Computed values

Ag2 Ca3 Sr2 (C2/m)
functional: DFT-r2SCAN
colour CIELAB (L*): 89
colour CIELAB (a*): -3
colour CIELAB (b*): 8
colour CIELAB (C*): 9

Ge2 Sc1 (Cmcm)
functional: DFT-r2SCAN
colour CIELAB (L*): 78
colour CIELAB (a*): 4
colour CIELAB (b*): 1
colour CIELAB (C*): 4

Co1 Ni1 Pt1 Ti1 (Pmmm)
functional: DFT-r2SCAN
colour CIELAB (L*): 86
colour CIELAB (a*): 1
colour CIELAB (b*): 1
colour CIELAB (C*): 1

Ba1 C6 (P6_3/mmc)
functional: DFT-r2SCAN
colour CIELAB (L*): 79
colour CIELAB (a*): 1
colour CIELAB (b*): 11
colour CIELAB (C*): 11

Ag1 Cu3 Pd2 (P4/mmm)
functional: DFT-r2SCAN
colour CIELAB (L*): 83
colour CIELAB (a*): 0.00
colour CIELAB (b*): 6
colour CIELAB (C*): 6

Al1 C2 Zn1 Zr4 (P-6m2)
functional: DFT-r2SCAN
colour CIELAB (L*): 68
colour CIELAB (a*): 3
colour CIELAB (b*): -5
colour CIELAB (C*): 6

Ag1 In2 Sr1 (Cmcm)
functional: DFT-r2SCAN
colour CIELAB (L*): 81
colour CIELAB (a*): 0.00
colour CIELAB (b*): 0.00
colour CIELAB (C*): 1

As2 C2 Ti3 V1 (P3m1)
functional: DFT-r2SCAN
colour CIELAB (L*): 74
colour CIELAB (a*): 4
colour CIELAB (b*): 4
colour CIELAB (C*): 6

Pb2 Sb2 Sr1 (R-3m)
functional: r²SCAN+rVV10
colour CIELAB (L*): 77
colour CIELAB (a*): 1
colour CIELAB (b*): -6
colour CIELAB (C*): 6

Ti2 Y1 (Cmcm)
functional: DFT-r2SCAN
colour CIELAB (L*): 79
colour CIELAB (a*): 2
colour CIELAB (b*): -1
colour CIELAB (C*): 2

Ag4 Cu1 S2 (R-3m)
functional: DFT-r2SCAN
colour CIELAB (L*): 63
colour CIELAB (a*): 1
colour CIELAB (b*): 5
colour CIELAB (C*): 6

Cu1 Pt1 Y2 (Pmn2_1)
functional: DFT-r2SCAN
colour CIELAB (L*): 75
colour CIELAB (a*): 5
colour CIELAB (b*): 6
colour CIELAB (C*): 8

Sc2Ga3Si2 (C2/m)
functional: DFT-r2SCAN
colour CIELAB (L*): 82
colour CIELAB (a*): 0.00
colour CIELAB (b*): 0.00
colour CIELAB (C*): 0.00

Al1 Ru5 Sc6 (Immm)
functional: DFT-r2SCAN
colour CIELAB (L*): 73
colour CIELAB (a*): 1
colour CIELAB (b*): 3
colour CIELAB (C*): 3

Hf1 Te5 (Cmcm)
functional: r²SCAN+rVV10
colour CIELAB (L*): 71
colour CIELAB (a*): 4
colour CIELAB (b*): 9
colour CIELAB (C*): 9

Al2 Pd2 Pt3 (C2/m)
functional: DFT-r2SCAN
colour CIELAB (L*): 82
colour CIELAB (a*): -1
colour CIELAB (b*): 4
colour CIELAB (C*): 4

Al1 Ba2 Ga1 Pd2 (Ibam)
functional: r²SCAN+rVV10
colour CIELAB (L*): 83
colour CIELAB (a*): 1
colour CIELAB (b*): 3
colour CIELAB (C*): 3

Cu1 Ir4 La2 Si3 (P-4m2)
functional: DFT-r2SCAN
colour CIELAB (L*): 78
colour CIELAB (a*): -1
colour CIELAB (b*): 4
colour CIELAB (C*): 4

Sc2Mg2AuHgZn2 (P-4m2)
functional: DFT-r2SCAN
colour CIELAB (L*): 70
colour CIELAB (a*): 12
colour CIELAB (b*): -7
colour CIELAB (C*): 13

Y2MgSnC (P4/mmm)
functional: DFT-r2SCAN
colour CIELAB (L*): 74
colour CIELAB (a*): -2
colour CIELAB (b*): 4
colour CIELAB (C*): 4

La4ScAg5 (P4/mmm)
functional: DFT-r2SCAN
colour CIELAB (L*): 75
colour CIELAB (a*): 0.00
colour CIELAB (b*): -1
colour CIELAB (C*): 1

Co1 Ga1 U1 (P-62m)
functional: DFT-r2SCAN
colour CIELAB (L*): 80
colour CIELAB (a*): 1
colour CIELAB (b*): 2
colour CIELAB (C*): 2

BaPtGa4 (Pmma)
functional: DFT-r2SCAN
colour CIELAB (L*): 79
colour CIELAB (a*): 0.00
colour CIELAB (b*): -2
colour CIELAB (C*): 2

Ag1 Ga1 Sn3 (C2/m)
functional: DFT-r2SCAN
colour CIELAB (L*): 87
colour CIELAB (a*): 0.00
colour CIELAB (b*): -2
colour CIELAB (C*): 2

Sc3TiTa3N8 (R-3m)
functional: DFT-r2SCAN
colour CIELAB (L*): 57
colour CIELAB (a*): 32
colour CIELAB (b*): -5
colour CIELAB (C*): 33

Bi4 In3 Sn1 (C2/m)
functional: r²SCAN+rVV10
colour CIELAB (L*): 89
colour CIELAB (a*): -1
colour CIELAB (b*): 2
colour CIELAB (C*): 2

La5 Se6 Sr1 (C2/m)
functional: r²SCAN+rVV10
colour CIELAB (L*): 55
colour CIELAB (a*): -11
colour CIELAB (b*): 25
colour CIELAB (C*): 27

Mo1 P2 V1 (P-3m1)
functional: DFT-r2SCAN
colour CIELAB (L*): 77
colour CIELAB (a*): 1
colour CIELAB (b*): 5
colour CIELAB (C*): 5

Mg1 Pt4 Y1 (F-43m)
functional: DFT-r2SCAN
colour CIELAB (L*): 79
colour CIELAB (a*): -4
colour CIELAB (b*): -3
colour CIELAB (C*): 5

Al2 C1 Fe4 (I4_1/amd)
functional: DFT-r2SCAN
colour CIELAB (L*): 74
colour CIELAB (a*): 2
colour CIELAB (b*): 2
colour CIELAB (C*): 2

Cr1 Ta3 (Immm)
functional: DFT-r2SCAN
colour CIELAB (L*): 78
colour CIELAB (a*): 1
colour CIELAB (b*): -2
colour CIELAB (C*): 2

ZrPd12Bi3 (P4/mmm)
functional: DFT-r2SCAN
colour CIELAB (L*): 83
colour CIELAB (a*): -2
colour CIELAB (b*): 3
colour CIELAB (C*): 4